First-principles data

compound  symmetry  case  method  remark  result
Mn₂Pt₉Sn  P4/mmm  neutral platinum vacancy (V_Pt) (site 2 of 4), 24-atom cell  PBEsol+DMFT  -  maximum dynamically screened moment of a d shell in the paramagnetic state 4.025 Bohr magnetons; max. instantaneous d moment 4.119 Bohr magnetons
AcOH  F-43m  (110) surface, 4.1 Å film  HSE06  -  calculated minimum direct energy gap 4.005 eV
CoRh  P2/m  -  LDA  -  near-Fermi-level density of states (DOS, window half-width ≈ 0.2 eV) 1.625 states/eV per atom; spin polarisation near the Fermi level -1.79 %; largest on-site spin moment 1.456 Bohr magnetons
TiCoSn  P63/mmc  (11-20) surface, 8.8 Å film  LDA  -  electron work function 4.79 eV
AsCu₃Te₄ (110) surface  Pmn2₁  10.9 Å film  r²SCAN+SOC  doubtful: it includes the strain energy of another functional's geometry  specific surface energy 0.29 J m⁻²
HfSe₃ (hafnium triselenide)  P2₁/m  ruthenium incorporated on the selenium sublattice (Ru_Se) (site 3 of 3), 1 in 24  N12  doubtful: it includes the strain energy of another functional's geometry  ΔE_sub 3.86 eV
Ta₂W₃  P4/mmm  titanium incorporated on the tungsten sublattice (Ti_W) (site 3 of 4), 1 in 24  PBEsol  -  ΔE_sub 0.12 eV
AgCuPdTa  P4/nmm  -  PBEsol  -  volume per atom 14.9 A^3/atom
Sc3AgAl3Ge2  P-62m  -  PBEsol  -  formation enthalpy -0.62 eV/atom
PdPt3Te3Se5  R3  -  r²SCAN  doubtful: differences from other cells or methods may come from unequal k-meshes, smearings or other settings  G_VRH 27.90 GPa; E_VRH 76.59 GPa
NiOZr₃  Cmcm  germanium incorporated on the nickel sublattice (Ge_Ni), 1 in 6  PBEsol  -  near-Fermi-level density of states (DOS, window half-width ≈ 0.4 eV) 0.713 states/eV per atom
Mo₃S₇TeZr  P3m1  neutral molybdenum vacancy (V_Mo) (site 3 of 3), 36-atom cell, from the pure elements  vdW-DF2  doubtful: it includes the strain energy of another functional's geometry  formation enthalpy 5.34 eV
Au₃CsK₂Sb₂  R3̄m  barium incorporated on the cesium sublattice (Ba_Cs), 1 in 4  PET-MAD-S 1.6 (machine-learned potential)  -  ΔE_sub -0.66 eV
Ta4Cr3  P6/mmm  neutral Cr vacancy, 28-atom cell  MS0  -  near-Fermi-level density of states (DOS, window half-width ≈ 0.4 eV) 0.961 states/eV per atom
Ba₂SrZn  -  thin film exposing the (110) face, about 8 Å thick, with Rb for the outermost Ba  optB88-vdW  -  near-Fermi-level density of states (DOS, window half-width ≈ 0.2 eV) 0.834 states/eV per atom
CaLa₂Ni₂ (100) surface  Cmmm  6.2 Å film  LDA  doubtful: it includes the strain energy of another functional's geometry  specific surface energy 0.97 J m⁻²